PBEsol predicts that SiGe (#44) (-1.5% biaxial strain in the (001) plane, other dimensions held) has a mean nearest-neighbour distance of 2.352 Å, a minimum distance from Si to its nearest neighbors of 2.345 Å and a longest Si bond length in the first coordination shell of 2.406 Å.
PBEsol predicts that KZnLaH6 (P3m1) (+4.5% shear strain between [0001] and [1-100]) has a mean nearest-neighbour distance of 1.954 Å, a minimum distance from H to its nearest neighbors of 1.781 Å and a longest H bond length in the first coordination shell of 1.852 Å.
PBE gives Pd2FeCo (Pmm2) (on the lattice of Mn2FeCo) a mean nearest-neighbour distance of 2.387 Å and an avg. NN distance at the Pd site (12 neighbors) of 2.459 Å.
PBE gives LuGaO$_{3}$ (#194) (+0.75% shear strain between [0001] and [11-20]) a mean nearest-neighbour distance of 2.010 Å, a minimum distance from O to its nearest neighbors of 1.931 Å and a longest O bond length in the first coordination shell of 2.010 Å.
PBEsol predicts that a sheet of AsSbSeTe2 has a mean nearest-neighbour distance of 2.832 Å, a distance between the outermost atomic planes of 6.989 Å, a unit cell dimension a of 4.025 Å and an avg. NN distance at the As site (6 neighbors) of 2.805 Å.
PBEsol predicts that Cd$_{2}$ZnSeTe$_{2}$ (#156) (+1.6% biaxial strain in the (10-10) plane, other dimensions held) has a mean nearest-neighbour distance of 2.668 Å, a minimum distance from Cd to its nearest neighbors of 2.657 Å and a longest Cd bond length in the first coordination shell of 2.845 Å.
PBE gives Ta$_{5}$Ge$_{3}$ (#140) (+1.5% biaxial strain in the (001) plane, other dimensions held) a mean nearest-neighbour distance of 2.680 Å, a minimum distance from Ge to its nearest neighbors of 2.624 Å and a longest Ge bond length in the first coordination shell of 3.027 Å.
PBEsol predicts that alpha-Li$_{3}$N (+3% biaxial strain in the (10-10) plane, other dimensions held) has a mean nearest-neighbour distance of 2.027 Å, a minimum distance from N to its nearest neighbors of 1.982 Å and a longest N bond length in the first coordination shell of 2.137 Å.
PBE predicts that PbAs$_{2}$S$_{4}$ (#62) (-2.25% uniaxial strain along [001], other dimensions held) has a mean nearest-neighbour distance of 2.428 Å, a minimum distance from As to its nearest neighbors of 2.278 Å and a longest As bond length in the first coordination shell of 2.736 Å.
PBEsol gives Hf$_{2}$ZrTiN$_{4}$ (#65) (+1.8% shear strain between [001] and [010]) a mean nearest-neighbour distance of 2.197 Å, a minimum distance from Hf to its nearest neighbors of 2.222 Å and a longest Hf bond length in the first coordination shell of 2.225 Å.
r2SCAN gives a sheet of Sb$_{4}$Se$_{3}$Te$_{3}$ (+1.5% biaxial strain in its plane) a mean nearest-neighbour distance of 2.864 Å, a distance between the outermost atomic planes of 7.191 Å, a minimum distance from Te to its nearest neighbors of 2.886 Å and a longest Te bond length in the first coordination shell of 3.243 Å.
PBEsol gives InAl$_{3}$O$_{6}$ (#146) (on the lattice of GaAl3O6) a mean nearest-neighbour distance of 1.855 Å and an avg. NN distance at the In site (6 neighbors) of 2.138 Å.
r2SCAN gives Sr$_{2}$Ca$_{2}$As$_{2}$O (#35) (+2% biaxial strain in the (100) plane, other dimensions held) a mean nearest-neighbour distance of 2.696 Å, a minimum distance from Sr to its nearest neighbors of 2.445 Å and a longest Sr bond length in the first coordination shell of 2.804 Å.
PBEsol gives BaSrHf2O6 (P4/mmm) (+1.6% biaxial strain in the (110) plane, other dimensions held) a mean nearest-neighbour distance of 2.247 Å, a minimum distance from O to its nearest neighbors of 2.065 Å and a longest O bond length in the first coordination shell of 2.126 Å.
PBE predicts that TiO$_{2}$ (#14) (on the lattice of HfO2) (remark: doubtful) has a mean nearest-neighbour distance of 1.832 Å and an avg. NN distance at the Ti site (7 neighbors) of 2.206 Å.
PBEsol gives ZrGe$_{3}$Si$_{2}$N$_{8}$ (#5) (+3% biaxial strain in the (001) plane, other dimensions held) a mean nearest-neighbour distance of 1.809 Å, a minimum distance from Zr to its nearest neighbors of 2.040 Å and a longest Zr bond length in the first coordination shell of 2.065 Å.